compound	case	functional	remark	result
the gas-phase ligand exchange Rh(CH2CHCH2)(CO)2 + AlH3 → RhH(CO)2 + AlH2(CH2CHCH2)	-	transition-state theory with Eckart tunneling on CCSD(T)//ωB97X-D3(BJ)	not checked against measurements; in ωB97M-V at 300 °C it's limited by the products' separation, so only an upper bound; overstated, as the saddle lies below the reactants; its basis overbinds saddles with such heavy atoms, so the barrier is probably too low	log10 rate constant (cm3 molecule-1 s-1, 100 °C, high-P limit) -21.8; log10 rate constant (cm3 molecule-1 s-1, 200 °C, high-P limit) -18.6; log10 rate constant (cm3 molecule-1 s-1, 300 °C, high-P limit) -16.4; log10 rate constant (cm3 molecule-1 s-1, 400 °C, high-P limit) -14.9
gas-phase ligand-exchange reaction GaF3 + Si2H6 → GaHF2 + SiH3SiH2F	-	transition-state theory with Eckart tunneling on PW6B95-D3(BJ)//ωB97X-D3(BJ)	not checked against measurements; overstated, as the saddle lies below the reactants	log10 rate constant (cm3 molecule-1 s-1, 100 °C, high-P limit) -14.3; log10 rate constant (cm3 molecule-1 s-1, 200 °C, high-P limit) -14.2; log10 rate constant (cm3 molecule-1 s-1, 300 °C, high-P limit) -14.1; log10 rate constant (cm3 molecule-1 s-1, 400 °C, high-P limit) -14.1
oxidative addition reaction RhCl3 + NH3 → RhH(NH2)Cl3 in the gas phase	-	transition-state theory with Eckart tunneling on PBE0-D3(BJ)//ωB97X-D3(BJ)	the same calculation in ωB97M-V missed its lab check on rates; a ground state's spin is unsure; needs a change of spin, so may be far slower; may be far slower at low pressure; the pair may be trapped as a complex	log10 of the high-pressure-limit rate constant (cm³ molecule⁻¹ s⁻¹) for the triplet pathway at 100 °C -18.9; log10 of the high-pressure-limit rate constant (cm³ molecule⁻¹ s⁻¹) for the triplet pathway at 200 °C -17.7; log10 of the high-pressure-limit rate constant (cm³ molecule⁻¹ s⁻¹) for the triplet pathway at 300 °C -16.8; log10 of the high-pressure-limit rate constant (cm³ molecule⁻¹ s⁻¹) for the triplet pathway at 400 °C -16.1
gas-phase protolysis Pt(CH3)2(cod) + HCOOH → Pt(HCOO)(CH3)(cod) + CH4	cod: 1,5-cyclooctadiene	transition-state theory with Eckart tunneling on ωB97M-V//ωB97X-D3(BJ)	this method missed its lab check on rates	log10 rate constant (cm3 molecule-1 s-1, 100 °C, high-P limit) -25.2; log10 rate constant (cm3 molecule-1 s-1, 200 °C, high-P limit) -23.1; log10 rate constant (cm3 molecule-1 s-1, 300 °C, high-P limit) -21.6; log10 rate constant (cm3 molecule-1 s-1, 400 °C, high-P limit) -20.6
gas-phase reaction HfCl4 + SiF(OH)(OSiH3)2 → Hf(OSiF(OSiH3)2)Cl3 + HCl	second reactant: a molecular model of a silanol beside a fluoride; surface modeled: silica	transition-state theory with Eckart tunneling on r2SCAN-D4//ωB97X-D3(BJ)	not checked against measurements; another of the model's groups binds in the highest saddle, which may lie too low; overstated, as the saddle lies below the reactants	log10 rate constant (cm3 molecule-1 s-1, 100 °C, high-P limit) -15.3; log10 rate constant (cm3 molecule-1 s-1, 200 °C, high-P limit) -15.6; log10 rate constant (cm3 molecule-1 s-1, 300 °C, high-P limit) -15.7; log10 rate constant (cm3 molecule-1 s-1, 400 °C, high-P limit) -15.8
the gas-phase protolysis Ni(CH2CHCH2)Cp + CH3OH → Ni(CH3O)Cp + CH3CHCH2	-	transition-state theory with Eckart tunneling on r2SCAN-D4//ωB97X-D3(BJ)	the same calculation in ωB97M-V missed its lab check on rates; needs a change of spin, so may be far slower	log10 of the high-pressure-limit rate constant (cm³ molecule⁻¹ s⁻¹) for the triplet pathway at 100 °C -23.2; log10 of the high-pressure-limit rate constant (cm³ molecule⁻¹ s⁻¹) for the triplet pathway at 200 °C -21.1; log10 of the high-pressure-limit rate constant (cm³ molecule⁻¹ s⁻¹) for the triplet pathway at 300 °C -19.7; log10 of the high-pressure-limit rate constant (cm³ molecule⁻¹ s⁻¹) for the triplet pathway at 400 °C -18.7
gas-phase addition of SiH2Cl2 to WOCl4 to form W(SiH2ClO)Cl5	-	transition-state theory with Eckart tunneling on CCSD(T)//ωB97X-D3(BJ)	not checked against measurements; may be far slower at low pressure; its basis overbinds saddles with such heavy atoms, so the barrier is probably too low	log10 rate constant (cm3 molecule-1 s-1, 100 °C, high-P limit) -29.1; log10 rate constant (cm3 molecule-1 s-1, 200 °C, high-P limit) -26.2; log10 rate constant (cm3 molecule-1 s-1, 300 °C, high-P limit) -24.2; log10 rate constant (cm3 molecule-1 s-1, 400 °C, high-P limit) -22.8
the gas-phase oxidative addition Ru(CO)4 + NH3 → RuH(NH2)(CO)4	-	transition-state theory with Eckart tunneling on ωB97M-V//ωB97X-D3(BJ)	this method missed its lab check on rates; may be far slower at low pressure	log10 rate constant (cm3 molecule-1 s-1, 100 °C, high-P limit) -23.8; log10 rate constant (cm3 molecule-1 s-1, 200 °C, high-P limit) -21.7; log10 rate constant (cm3 molecule-1 s-1, 300 °C, high-P limit) -20.2; log10 rate constant (cm3 molecule-1 s-1, 400 °C, high-P limit) -19.1
gas-phase conversion of TaCl5 to Ta(SiHCl2)Cl4 via silylation by SiH2Cl2 with release of HCl	-	transition-state theory with Eckart tunneling on PW6B95-D3(BJ)//ωB97X-D3(BJ)	not checked against measurements	log10 rate constant (cm3 molecule-1 s-1, 100 °C, high-P limit) -34.6; log10 rate constant (cm3 molecule-1 s-1, 200 °C, high-P limit) -30.4; log10 rate constant (cm3 molecule-1 s-1, 300 °C, high-P limit) -27.5; log10 rate constant (cm3 molecule-1 s-1, 400 °C, high-P limit) -25.5
gas-phase reaction MoOF4 + Si(OH)2(OSiH3)2 → MoO(OSi(OH)(OSiH3)2)F3 + HF	second reactant: a molecular model of a geminal silanol; surface modeled: silica	transition-state theory with Eckart tunneling on r2SCAN-D4//ωB97X-D3(BJ) (ωB97X-V for some structures)	not checked against measurements	log10 rate constant (cm3 molecule-1 s-1, 100 °C, high-P limit) -16.2; log10 rate constant (cm3 molecule-1 s-1, 200 °C, high-P limit) -16.1; log10 rate constant (cm3 molecule-1 s-1, 300 °C, high-P limit) -16.1; log10 rate constant (cm3 molecule-1 s-1, 400 °C, high-P limit) -16.1
gas-phase reaction Si(CH3)3(NHSi(CH3)3) + SiF(OSiH3)3 → SiF(CH3)3 + Si(CH3)3(NHSi(OSiH3)3)	second reactant: a molecular model of a fluoride; surface modeled: silica	transition-state theory with Eckart tunneling on PW6B95-D3(BJ)//ωB97X-D3(BJ)	not checked against measurements; part of the path wasn't followed, so the barrier may be higher	log10 rate constant (cm3 molecule-1 s-1, 100 °C, high-P limit) -30.6; log10 rate constant (cm3 molecule-1 s-1, 200 °C, high-P limit) -28.1; log10 rate constant (cm3 molecule-1 s-1, 300 °C, high-P limit) -26.4; log10 rate constant (cm3 molecule-1 s-1, 400 °C, high-P limit) -25.2
oxidative addition reaction MoCl4 + CH3OH → MoH(CH3O)Cl4 in the gas phase	-	transition-state theory with Eckart tunneling on PW6B95-D3(BJ)//ωB97X-D3(BJ)	the same calculation in ωB97M-V missed its lab check on rates; needs a change of spin, so may be far slower; may be far slower at low pressure; a path in another spin may be far faster	log10 of the high-pressure rate constant k_∞ (cm³ molecule⁻¹ s⁻¹) on the singlet potential energy surface at T = 100 °C -41.9; log10 of the high-pressure rate constant k_∞ (cm³ molecule⁻¹ s⁻¹) on the singlet potential energy surface at T = 200 °C -36.1; log10 of the high-pressure rate constant k_∞ (cm³ molecule⁻¹ s⁻¹) on the singlet potential energy surface at T = 300 °C -32.3; log10 of the high-pressure rate constant k_∞ (cm³ molecule⁻¹ s⁻¹) on the singlet potential energy surface at T = 400 °C -29.5
gas-phase oxidative addition Ru(tmm)(CO)2 + HI → RuH(tmm)I(CO)2	tmm: trimethylenemethane	transition-state theory with Eckart tunneling on ωB97M-V//ωB97X-D3(BJ)	this method missed its lab check on rates; in ωB97M-V at 300 °C it's limited by the product's own Gibbs energy, so only an upper bound; a species has a lower, rearranged form; needs a change of spin, so may be far slower; overstated, as the saddle lies below the reactants; may be far slower at low pressure; a species is a high-lying triplet, not what would really form	log10 of the high-pressure rate constant k_∞ (cm³ molecule⁻¹ s⁻¹) on the singlet potential energy surface at T = 100 °C -17.2; log10 of the high-pressure rate constant k_∞ (cm³ molecule⁻¹ s⁻¹) on the singlet potential energy surface at T = 200 °C -16.0; log10 of the high-pressure rate constant k_∞ (cm³ molecule⁻¹ s⁻¹) on the singlet potential energy surface at T = 300 °C -15.2; log10 of the high-pressure rate constant k_∞ (cm³ molecule⁻¹ s⁻¹) on the singlet potential energy surface at T = 400 °C -14.7
oxidative addition reaction Rh(CH2CHCH2)(CO)2 + HCl → RhH(CH2CHCH2)Cl(CO)2 in the gas phase	-	transition-state theory with Eckart tunneling on PBE0-D3(BJ)//ωB97X-D3(BJ)	the same calculation in ωB97M-V missed its lab check on rates; may be far slower at low pressure	log10 rate constant (cm3 molecule-1 s-1, 100 °C, high-P limit) -20.8; log10 rate constant (cm3 molecule-1 s-1, 200 °C, high-P limit) -19.2; log10 rate constant (cm3 molecule-1 s-1, 300 °C, high-P limit) -18.1; log10 rate constant (cm3 molecule-1 s-1, 400 °C, high-P limit) -17.3
gas-phase reaction HfF4 + HCOOH → Hf(HCOO)F3 + HF	-	transition-state theory with Eckart tunneling on CCSD(T)//ωB97X-D3(BJ)	the same calculation in ωB97M-V missed its lab check on rates; overstated, as the saddle lies below the reactants; its basis overbinds saddles with such heavy atoms, so the barrier is probably too low	log10 rate constant (cm3 molecule-1 s-1, 100 °C, high-P limit) -11.6; log10 rate constant (cm3 molecule-1 s-1, 200 °C, high-P limit) -12.1; log10 rate constant (cm3 molecule-1 s-1, 300 °C, high-P limit) -12.4; log10 rate constant (cm3 molecule-1 s-1, 400 °C, high-P limit) -12.6
gas-phase conversion of HfF4 to Hf(SiHCl2)F3 via silylation by SiH2Cl2 with release of HF	-	transition-state theory with Eckart tunneling on ωB97M-V//ωB97X-D3(BJ)	not checked against measurements	log10 rate constant (cm3 molecule-1 s-1, 100 °C, high-P limit) -42.1; log10 rate constant (cm3 molecule-1 s-1, 200 °C, high-P limit) -36.1; log10 rate constant (cm3 molecule-1 s-1, 300 °C, high-P limit) -32.2; log10 rate constant (cm3 molecule-1 s-1, 400 °C, high-P limit) -29.5
the gas-phase protolysis Al(C2H5)3 + HI → Al(C2H5)2I + C2H6	-	transition-state theory with Eckart tunneling on ωB97M-V//ωB97X-D3(BJ)	this method missed its lab check on rates; overstated, as the saddle lies below the reactants	log10 rate constant (cm3 molecule-1 s-1, 100 °C, high-P limit) -13.8; log10 rate constant (cm3 molecule-1 s-1, 200 °C, high-P limit) -13.7; log10 rate constant (cm3 molecule-1 s-1, 300 °C, high-P limit) -13.6; log10 rate constant (cm3 molecule-1 s-1, 400 °C, high-P limit) -13.6
gas-phase protolysis Ir(MeCp)(chd) + HCOOH → Ir(HCOO)(chd) + MeCpH	MeCpH: 1-methylcyclopentadiene, chd: 1,3-cyclohexadiene	transition-state theory with Eckart tunneling on r2SCAN-D4//ωB97X-D3(BJ)	the same calculation in ωB97M-V missed its lab check on rates	log10 rate constant (cm3 molecule-1 s-1, 100 °C, high-P limit) -29.0; log10 rate constant (cm3 molecule-1 s-1, 200 °C, high-P limit) -26.0; log10 rate constant (cm3 molecule-1 s-1, 300 °C, high-P limit) -24.1; log10 rate constant (cm3 molecule-1 s-1, 400 °C, high-P limit) -22.7
oxidative addition reaction Pt(CH3)2(CO)2 + HCl → PtH(CH3)2Cl(CO)2 in the gas phase	-	transition-state theory with Eckart tunneling on PW6B95-D3(BJ)//ωB97X-D3(BJ)	the same calculation in ωB97M-V missed its lab check on rates; may be far slower at low pressure	log10 rate constant (cm3 molecule-1 s-1, 100 °C, high-P limit) -37.2; log10 rate constant (cm3 molecule-1 s-1, 200 °C, high-P limit) -32.2; log10 rate constant (cm3 molecule-1 s-1, 300 °C, high-P limit) -28.8; log10 rate constant (cm3 molecule-1 s-1, 400 °C, high-P limit) -26.5
gas-phase reaction MoCl5 + Si(NH2)(OSiH3)3 → Mo(NHSi(OSiH3)3)Cl4 + HCl	second reactant: a molecular model of an amino group on oxide; surface modeled: silicon oxynitride	transition-state theory with Eckart tunneling on PW6B95-D3(BJ)//ωB97X-D3(BJ)	not checked against measurements	log10 rate constant (cm3 molecule-1 s-1, 100 °C, high-P limit) -17.8; log10 rate constant (cm3 molecule-1 s-1, 200 °C, high-P limit) -17.6; log10 rate constant (cm3 molecule-1 s-1, 300 °C, high-P limit) -17.5; log10 rate constant (cm3 molecule-1 s-1, 400 °C, high-P limit) -17.4
oxidative addition reaction Mo(CO)5 + HI → MoHI(CO)5 in the gas phase	-	transition-state theory with Eckart tunneling on r2SCAN-D4//ωB97X-D3(BJ)	the same calculation in ωB97M-V missed its lab check on rates; in ωB97M-V at 300 °C it's limited by collisions, so only an upper bound; part of the path wasn't followed, so the barrier may be higher; one step's saddle wasn't found in DFT; overstated, as the saddle lies below the reactants; may be far slower at low pressure	log10 rate constant (cm3 molecule-1 s-1, 100 °C, high-P limit) -9.6; log10 rate constant (cm3 molecule-1 s-1, 200 °C, high-P limit) -9.6; log10 rate constant (cm3 molecule-1 s-1, 300 °C, high-P limit) -9.5; log10 rate constant (cm3 molecule-1 s-1, 400 °C, high-P limit) -9.5
gas-phase oxidative addition Pt(CH3)2(cod) + HI → PtH(CH3)2(cod)I	cod: 1,5-cyclooctadiene	transition-state theory with Eckart tunneling on PBE0-D3(BJ)//ωB97X-D3(BJ)	the same calculation in ωB97M-V missed its lab check on rates; may be far slower at low pressure	log10 rate constant (cm3 molecule-1 s-1, 100 °C, high-P limit) -19.1; log10 rate constant (cm3 molecule-1 s-1, 200 °C, high-P limit) -18.1; log10 rate constant (cm3 molecule-1 s-1, 300 °C, high-P limit) -17.4; log10 rate constant (cm3 molecule-1 s-1, 400 °C, high-P limit) -16.8
homogeneous gas reaction TaF5 + SiH3 → TaF4 + SiH3F (abstraction route)	-	transition-state theory with Eckart tunneling on PBE0-D3(BJ)//ωB97X-D3(BJ)	not checked against measurements; strong spin-orbit coupling is left out	log10 rate constant (cm3 molecule-1 s-1, 100 °C, high-P limit) -14.6; log10 rate constant (cm3 molecule-1 s-1, 200 °C, high-P limit) -14.3; log10 rate constant (cm3 molecule-1 s-1, 300 °C, high-P limit) -14.1; log10 rate constant (cm3 molecule-1 s-1, 400 °C, high-P limit) -13.9
protolysis reaction MoCl5(g) + (CH3)2NNH2(g) → Mo(CH3N(CH3)NH)Cl4(g) + HCl(g)	-	transition-state theory with Eckart tunneling on ωB97M-V//ωB97X-D3(BJ)	this method missed its lab check on rates; overstated, as the saddle lies below the reactants	log10 rate constant (cm3 molecule-1 s-1, 100 °C, high-P limit) -10.0; log10 rate constant (cm3 molecule-1 s-1, 200 °C, high-P limit) -11.1; log10 rate constant (cm3 molecule-1 s-1, 300 °C, high-P limit) -11.9; log10 rate constant (cm3 molecule-1 s-1, 400 °C, high-P limit) -12.4
gas-phase ligand-exchange reaction TaBr5 + Si2H6 → TaHBr4 + SiH3SiH2Br	-	transition-state theory with Eckart tunneling on r2SCAN-D4//ωB97X-D3(BJ)	not checked against measurements	log10 rate constant (cm3 molecule-1 s-1, 100 °C, high-P limit) -25.0; log10 rate constant (cm3 molecule-1 s-1, 200 °C, high-P limit) -22.8; log10 rate constant (cm3 molecule-1 s-1, 300 °C, high-P limit) -21.3; log10 rate constant (cm3 molecule-1 s-1, 400 °C, high-P limit) -20.3
the gas-phase reaction HfCpCl3 + cyclo[OSiH2OSiH2OSiH2] → Hf(OSiH2OSiH2OSiH2Cl)CpCl2	second reactant: a molecular model of a siloxane ring of three Si; surface modeled: silica	transition-state theory with Eckart tunneling on ωB97M-V//ωB97X-D3(BJ)	not checked against measurements	log10 rate constant (cm3 molecule-1 s-1, 100 °C, high-P limit) -23.8; log10 rate constant (cm3 molecule-1 s-1, 200 °C, high-P limit) -22.2; log10 rate constant (cm3 molecule-1 s-1, 300 °C, high-P limit) -21.1; log10 rate constant (cm3 molecule-1 s-1, 400 °C, high-P limit) -20.4
gas-phase protolysis Rh(acac)3 + CH3OH → Rh(CH3O)(acac)2 + Hacac	Hacac: acetylacetone (enol), acac: acetylacetonate	transition-state theory with Eckart tunneling on ωB97M-V//ωB97X-D3(BJ)	this method missed its lab check on rates; in ωB97M-V at 300 °C it's limited by the products' separation, so only an upper bound; a second search found a slower path, over a saddle	log10 rate constant (cm3 molecule-1 s-1, 100 °C, high-P limit) -28.0; log10 rate constant (cm3 molecule-1 s-1, 200 °C, high-P limit) -23.5; log10 rate constant (cm3 molecule-1 s-1, 300 °C, high-P limit) -20.8; log10 rate constant (cm3 molecule-1 s-1, 400 °C, high-P limit) -19.4
gas-phase reaction RuO4 + Si(CH3)(OSiH3)3 → RuO3(OSi(OSiH3)3)(CH3)	second reactant: a molecular model of a methyl; surface modeled: a low-k organosilicate	transition-state theory with Eckart tunneling on PBE0-D3(BJ)//ωB97X-D3(BJ)	not checked against measurements; spin-contaminated	log10 rate constant (cm3 molecule-1 s-1, 100 °C, high-P limit) -47.5; log10 rate constant (cm3 molecule-1 s-1, 200 °C, high-P limit) -40.6; log10 rate constant (cm3 molecule-1 s-1, 300 °C, high-P limit) -36.1; log10 rate constant (cm3 molecule-1 s-1, 400 °C, high-P limit) -32.8
oxidative addition reaction Pt(CH3)2(CO)2 + H2 → PtH2(CH3)2(CO)2 in the gas phase	-	transition-state theory with Eckart tunneling on PW6B95-D3(BJ)//ωB97X-D3(BJ)	the same calculation in ωB97M-V missed its lab check on rates; may be far slower at low pressure	log10 rate constant (cm3 molecule-1 s-1, 100 °C, high-P limit) -30.0; log10 rate constant (cm3 molecule-1 s-1, 200 °C, high-P limit) -26.2; log10 rate constant (cm3 molecule-1 s-1, 300 °C, high-P limit) -23.8; log10 rate constant (cm3 molecule-1 s-1, 400 °C, high-P limit) -22.0
gas-phase ligand-exchange reaction ReF6 + Si2H6 → ReHF5 + SiH3SiH2F	-	transition-state theory with Eckart tunneling on r2SCAN-D4//ωB97X-D3(BJ)	not checked against measurements; strong spin-orbit coupling is left out	log10 rate constant (cm3 molecule-1 s-1, 100 °C, high-P limit) -25.0; log10 rate constant (cm3 molecule-1 s-1, 200 °C, high-P limit) -22.8; log10 rate constant (cm3 molecule-1 s-1, 300 °C, high-P limit) -21.2; log10 rate constant (cm3 molecule-1 s-1, 400 °C, high-P limit) -20.2
gas-phase oxidative addition Ir(C2H4)Cp + CH3OH → IrH(C2H4)(CH3O)Cp	-	transition-state theory with Eckart tunneling on PBE0-D3(BJ)//ωB97X-D3(BJ)	the same calculation in ωB97M-V missed its lab check on rates; overstated, as the saddle lies below the reactants; may be far slower at low pressure	log10 rate constant (cm3 molecule-1 s-1, 100 °C, high-P limit) -14.1; log10 rate constant (cm3 molecule-1 s-1, 200 °C, high-P limit) -14.2; log10 rate constant (cm3 molecule-1 s-1, 300 °C, high-P limit) -14.3; log10 rate constant (cm3 molecule-1 s-1, 400 °C, high-P limit) -14.3
gas-phase reaction SiH(CH3)3 + CH3OH → Si(CH3)3(OCH3) + H2	-	transition-state theory with Eckart tunneling on CCSD(T)//ωB97X-D3(BJ)	the same calculation in ωB97M-V missed its lab check on rates	log10 rate constant (cm3 molecule-1 s-1, 100 °C, high-P limit) -34.7; log10 rate constant (cm3 molecule-1 s-1, 200 °C, high-P limit) -30.3; log10 rate constant (cm3 molecule-1 s-1, 300 °C, high-P limit) -27.5; log10 rate constant (cm3 molecule-1 s-1, 400 °C, high-P limit) -25.5